DFT results

We ran DFT (r2SCAN) on a substitutionally disordered alloy of Sc₀.₇₅Hf₀.₂₅Ge₂ (Cmcm) and found that its formation energy is -0.56 eV per atom.

We ran r2SCAN+U on FeBi₃O₆ (Cmc2₁) and found that its formation energy is -1.39 eV per atom.

When a substitutionally disordered alloy of BaSn₀.₇₅Mo₀.₂₅O₃ (Pm3̄m) is calculated with r2SCAN+U, the formation energy is -2.56 eV per atom.

We ran r2SCAN+rVV10 on LiXe₃F₁₂As (P2₁) and found that its formation energy is -1.59 eV per atom.

We ran r2SCAN+rVV10 on GeAsP (C2) and found that its formation energy is 0.02 eV per atom.

When nickel(II) niobate (P4₂/mnm) is calculated with r2SCAN+U, the formation energy is -2.62 eV per atom.

We ran DFT (r2SCAN) on a substitutionally disordered alloy of Cd₀.₇₄₅Zn₀.₂₅₅S (F4̄3m) and found that its formation energy is -0.84 eV per atom.

We ran DFT (r2SCAN) on CaPdBN (P4/nmm) and found that its formation energy is -1.04 eV per atom.

We ran DFT (r2SCAN) on BaCuSi2P3 (P21/m) and found that its formation energy is -0.58 eV per atom.

We ran r2SCAN+U on a substitutionally disordered alloy of CaTi₀.₅Mn₀.₅O₃ (Pnma) and found that its formation energy is -3.00 eV per atom.

When a substitutionally disordered alloy of Gd₀.₂₅La₁.₇₅O₃ (Ia3̄) is calculated with DFT (r2SCAN), the formation energy is -3.68 eV per atom.

When GaIr₂Sr₂Ge (P4mm) is calculated with DFT (r2SCAN), the formation energy is -0.63 eV per atom.

We ran DFT (r2SCAN) on a substitutionally disordered alloy of Cr₀.₅Hf₀.₅N (Fm3̄m) and found that its formation energy is -1.30 eV per atom.

We ran DFT (r2SCAN) on a substitutionally disordered alloy of Ta₅Si₁.₅Ga₁.₅ (I4/mcm) and found that its formation energy is -0.53 eV per atom.

When a substitutionally disordered alloy of MoTe₀.₅₁₅Se₁.₄₈₅ (R3m) is calculated with r2SCAN+rVV10, the formation energy is -0.63 eV per atom.

When a substitutionally disordered alloy of Ca₀.₂₅Gd₀.₇₅TiO₃ (Pnma) is calculated with r2SCAN+U, the formation energy is -3.52 eV per atom.